crystal	system	method	remark	result
fluorinated monoclinic HfO₂(-111) surface (18.3 F/nm²)	O atom (bonded to Ru; one of 3 alike) of intact adsorbed RuO4, areal coverage of 0.76 per square nanometer	HSE06 ΔSCF on r2SCAN+rVV10 geometries	its lab check passed, but had no case like this; the surface is metastable, as it has a lower form; a bond of the surface opens; less sure, as electrons probably drifted into a level that the hole pulls down	O 1s XPS binding energy referred to the vacuum level of the surface before adsorption and calibrated to a single measured peak 539.31 eV; E_B(O 1s) − E_B(substrate O 1s) 1.37 eV
α-cristobalite SiO₂(101) with OSiMe3 and OH coverages of 2.4 and 2.4 nm⁻²	O atom (in C3H6O; bonded to C, and to Si of the surface) of reacted acetone (turned into C4H9O (with CH3 from the slab, on Si)), areal coverage of 0.61 per square nanometer	HSE06 ΔSCF on r2SCAN+rVV10 geometries	its lab check passed, but had no case like this; one of several forms of this termination; other products may be lower	O 1s XPS binding energy referred to the vacuum level of the surface before adsorption and calibrated to a single measured peak 536.22 eV; E_B(O 1s) − E_B(substrate O 1s) -1.00 eV
non-crystalline Al₂O₃ carrying 7.2 fluorine atoms per nm² of surface	O atom (bonded to H and C; donating an H bond to F) of intact adsorbed HCOOH, areal coverage of 0.90 per square nanometer	HSE06 ΔSCF on r2SCAN+rVV10 geometries	its lab check passed, but had no case like this; one small patch, and a learned potential made the glass; the surface is metastable, as it has a lower form; less sure, as electrons probably drifted into a level that the hole pulls down	O 1s XPS binding energy referred to the vacuum level of the surface before adsorption and calibrated to a single measured peak 541.45 eV; E_B(O 1s) − E_B(substrate O 1s) 3.73 eV
(-111)-oriented monoclinic ZrO₂ after surface hydroxylation (4.5 × 10¹⁴ OH/cm² in bridging sites)	surface O atom (bonded to 3 Zr, and to Mo of the adsorbate; 1.1 Å below the adsorbate-free surface's top heavy atom) beside the adsorbed product of the step O-H* + MoO2Cl2 → O-MoO2Cl* + HCl, areal coverage of 0.75 per square nanometer	r2SCAN ΔSCF on r2SCAN+rVV10 geometries	its lab check passed, but had no case like this; the product may have lower forms	O 1s XPS binding energy referred to the vacuum level of the surface before adsorption and calibrated to a single measured peak 534.67 eV; E_B(O 1s) − E_B(substrate O 1s) 0.01 eV; O 1s initial-state shift vs. the substrate line 0.04 eV; screening component of the substrate-referenced oxygen 1s binding-energy shift -0.03 eV
Ir(111), with a quarter layer of O in fcc hollows (2×2)	surface O atom (bonded to Ir, and to C of the adsorbate; 0.8 Å above the adsorbate-free surface's top heavy atom) beside intact adsorbed benzene, coverage 0.98 per nm²	RPBE ΔSCF on r2SCAN+rVV10 geometries	its lab check passed, but had no case like this; a bond of the surface opens	binding energy E_b of the oxygen 1s level with respect to the Fermi energy after calibration to one experimental line 529.71 eV
clean Mo(110) surface	O atom (bonded to C, and to 2 Mo of the surface) of intact adsorbed CO, areal coverage of 0.89 per square nanometer	r2SCAN ΔSCF on r2SCAN+rVV10 geometries	-	binding energy E_b of the oxygen 1s level with respect to the Fermi energy after calibration to one experimental line 531.64 eV
bare, unpassivated amorphous InGaZnO₄	O atom (bonded to C; one of 5 alike) of intact adsorbed Mo(CO)6, areal coverage of 0.86 per square nanometer	r2SCAN ΔSCF on r2SCAN+rVV10 geometries	its lab check passed, but had no case like this; one small patch, and a learned potential made the glass	O 1s XPS binding energy referred to the vacuum level of the surface before adsorption and calibrated to a single measured peak 539.66 eV; E_B(O 1s) − E_B(substrate O 1s) 3.62 eV; O 1s initial-state shift vs. the substrate line 2.82 eV; screening component of the substrate-referenced oxygen 1s binding-energy shift 0.80 eV
hydroxylated anatase TiO₂(001) surface (4.7 terminal OH/nm²)	surface O atom (bonded to Ti, and to In of the adsorbate; accepting an H bond from O; 0.1 Å below the adsorbate-free surface's top heavy atom) beside the adsorbed product of the step O-H* + InMe3 → O-InMe2* + CH4, areal coverage of 0.78 per square nanometer	HSE06 ΔSCF on r2SCAN+rVV10 geometries	its lab check passed, but had no case like this; the real surface's full reconstruction is left out; the product may have lower forms	O 1s XPS binding energy referred to the vacuum level of the surface before adsorption and calibrated to a single measured peak 535.39 eV; E_B(O 1s) − E_B(substrate O 1s) -0.37 eV
TiN(001)/m-HfO₂(010)/TiN(001) stack	O atom (bonded to 2 Hf at 1.96 to 1.99 Å and 1 Ti at 2.06 Å; 2.0 Å into the monoclinic HfO2(010) from the electrode's outer plane) in a stack	r2SCAN ΔSCF	atoms' shifts narrowly missed their lab check; one small model of the interface; the stack has a lower, rebuilt form; the oxide's binding energies are probably too high	binding energy of the oxygen 1s core level from the Fermi energy, calibrated using one experimental line 531.02 eV
bare Ru(0001)	O atom (bonded to N) of intact adsorbed NO, coverage 0.99 per nm²	RPBE ΔSCF on r2SCAN+rVV10 geometries	-	binding energy E_b of the oxygen 1s level with respect to the Fermi energy after calibration to one experimental line 530.28 eV
AlN(10-10) slab with each top Al terminated by a single OH and each top N by a single H	surface O atom (bonded to Al, and to Mo of the adsorbate; level with the adsorbate-free surface's top heavy atom) beside the adsorbed product of the step O-H* + MoO2Cl2 → O-MoO2Cl* + HCl, areal coverage of 1.08 per square nanometer	PBEsol ΔSCF on r2SCAN+rVV10 geometries	its lab check passed, but had no case like this; the surface is metastable, as it has a lower form; the product may have lower forms	O 1s XPS binding energy referred to the vacuum level of the surface before adsorption and calibrated to a single measured peak 535.90 eV
Si(100)-(2×1):H,OH with one of each on every dimer and all OH along the same edge of the row	O atom (in C7H6O; bonded to C, and to Si of the surface) of reacted benzaldehyde (inserted into a surface Si-Si bond), areal coverage of 0.85 per square nanometer	PBEsol ΔSCF on r2SCAN+rVV10 geometries	its lab check passed, but had no case like this; other products may be lower	O 1s XPS binding energy referred to the vacuum level of the surface before adsorption and calibrated to a single measured peak 536.22 eV
amorphous Si3N4 with 4.3 F and 4.3 NH per nm²	O atom (in OH; bonded to H, and to Si of the surface; accepting an H bond from N) of reacted H2O (split into OH (on Si) and H (on N)), areal coverage of 0.86 per square nanometer	PBEsol ΔSCF on r2SCAN+rVV10 geometries	its lab check passed, but had no case like this; one small patch, and a learned potential made the glass; the surface is metastable, as it has a lower form; other products may be lower	O 1s XPS binding energy referred to the vacuum level of the surface before adsorption and calibrated to a single measured peak 538.60 eV